DFT results

| Compound | Symmetry | Method | Result |
|---|---|---|---|
| Au5La2Si3 | Ibam, orthorhombic | DFT (r2SCAN) | interband part of Im ε(ω) at a photon energy of 3 eV 10; interband part of Im ε(ω) at a photon energy of 5 eV 7.7 |
| Pt2Sc5As | I4/mcm, tetragonal | DFT (r2SCAN) | shortest Sc–Pt bond length 2.68 Å; shortest Sc–As bond length 2.95 Å |
| C12H8N2NaO8P | P-1, triclinic | hybrid DFT (HSE06) | computed E_gap 3.51 eV |
| TlNaCl3 | R3, rhombohedral | r2SCAN+rVV10 shifted to the HSE06 gap | refractive index perpendicular to the c axis at 589 nm 1.96; refractive index n_c at 589 nm 1.97 |
| SrNiPdAs2 | I-4m2 | DFT (r2SCAN) | Sr-site V_zz -1.22 ×10²¹ V/m²; strontium electric field gradient (EFG) asymmetry parameter 0.00; abs(C_Q) for Sr 9.03 MHz; maximum strontium nuclear quadrupole resonance (NQR) frequency 1.51 MHz; Ni-site V_zz 1.14 ×10²¹ V/m²; nickel electric field gradient (EFG) asymmetry parameter 0.00 |
| YAu11Ga | C2/m | DFT (r2SCAN) | interband part of Im ε(ω) at a photon energy of 0.5 eV 117; interband part of Im ε(ω) at a photon energy of 0.75 eV 59; interband part of Im ε(ω) at a photon energy of 1 eV 42; interband part of Im ε(ω) at a photon energy of 1.25 eV 31; interband part of Im ε(ω) at a photon energy of 1.5 eV 22; interband part of Im ε(ω) at a photon energy of 2 eV 13 |
| Pd2MnTi | I4/mmm, tetragonal | DFT (r2SCAN) | maximum ρλ over the transport axes 39.6 ×10⁻¹⁶ Ω m² |
| Au7Y3Ge4 | C2/m, monoclinic | DFT (r2SCAN) | interband part of Im ε(ω) at a photon energy of 3 eV 15; interband part of Im ε(ω) at a photon energy of 5 eV 7.1 |
| AgPdZrMg | F-43m, cubic | DFT (r2SCAN) | electronic DOS at the Fermi energy 0.73 per eV per atom |
| InAg2Y5 | I4/mcm, tetragonal | DFT (r2SCAN) | number of electrons per f.u. not assigned to any atom 0.37 |
| CoAs2O4 | P4_2/m, tetragonal | r2SCAN+U | electron eff. mass (ab plane) 2.5 m₀; electron effective mass along the c axis 1.1 m₀ |
| C6H2CdN2O4 | P21/c | r2SCAN with spin–orbit coupling | valence-band spin splitting 0.00 meV; coefficient α of the SOC-induced valence-band spin splitting 0.00 eV Å; conduction-electron spin splitting 0.00 meV; CB spin-splitting coefficient α 0.00 eV Å |